Computed values

| Compound | Space group | System | Theory | Remark | Result | measured |
|---|---|---|---|---|---|---|
| TaNb$_{2}$Mo$_{3}$ (110) | P4/mmm | 4.5-Å-thick slab | v2-sregTM | - | electron work function 4.6 eV | - |
| BiInSb$_{2}$Te$_{6}$ | P1 | V$_{\mathrm{Te}}^{0}$ center (site 3 of 6), 30-atom supercell, elemental reference states | r2SCAN+D3(BJ) | - | E$_{f}$ 1.6 eV | - |
| CoPdNi$_{4}$ (11$\bar{2}$0) | P3m1 | 6.3-Å-thick slab | HSEsol | - | theoretical E$_{gap}$ 0.0 eV | - |
| Fe$_{6}$Co$_{3}$Pt$_{4}$Ni$_{3}$ | Cmmm | Al$_{\mathrm{Fe}}$ center (next to 2 Co, 4 Fe, 2 Ni and 4 Pt), 1 of 12 replaced | SOGGA11 | doubtful: it includes the strain energy of another functional's geometry | energy of substitution -1.3 eV | - |
| Ni$_{2}$Co$_{5}$Ru$_{3}$ | Amm2 | - | r²SCAN | doubtful: it includes the strain energy of another functional's geometry | formation energy 0.2 eV/atom | - |
| α-As2Te3 | C2/m | - | rVV10 | - | theoretical largest spacing between adjacent energy levels near the Fermi level 0.314 eV; theoretical energy of the lowest unoccupied state relative to the highest occupied state 0.314 eV | band gap 1.0 eV (298 K) |
| Mg$_{2}$La$_{2}$Sb$_{2}$N | I4/mmm | - | HSE06 | - | electronic density of states near the Fermi level (within about 0.2 eV) 0.277 states/eV per atom | - |
| CsPdBr3 | C2/m | (010) surface, 5.4 Å film | HSE06 | - | surface formation energy 0.0 J/m² | - |